formula, symmetry, system, functional, remark, CBM effective mass [m0]
CsSbTe2, R3m, +3.6% shear strain between [0001] and [11-20], HSE, -, 0.16
post-aragonite SrCO3, Pmmn, -, r2SCAN+rVV10, doubtful, 1.88